Computed values

Task: estimate the r²SCAN result for Hf2CN [P4/mmm, no. 123].
Answer: total magnetic moment per atom 0.00 μB/atom

Task: estimate the r2SCAN+rVV10 result for BiCuTe2 [Pnma].
Answer: total magnetic moment per atom 0.00 μB/atom

Task: estimate the r2SCAN+rVV10 result for Li3Ti8Co3Ni6Sn8 [R3m, no. 160].
Answer: total magnetic moment per atom 0.00 μB/atom

Q: What does r²SCAN give for Fe3Ga2 [R-3m, no. 166]?
A: The total magnetic moment per atom is 1.31 μB/atom.

Q: What does r2SCAN+U give for CaVO3 [P21/c]?
A: The total magnetic moment per atom is 0.20 μB/atom.

Task: estimate the r²SCAN result for calcium metatantalate [P-3, no. 147].
Answer: total magnetic moment per atom 0.00 μB/atom

Task: estimate the r²SCAN result for ordered Hg0.25Zn0.75 [Pnma, no. 62].
Answer: total magnetic moment per atom 0.00 μB/atom

Q: What does r2SCAN+D4 give for Hg9Sc2Ge4F24 [P-3]?
A: The total magnetic moment per atom is 0.00 μB/atom.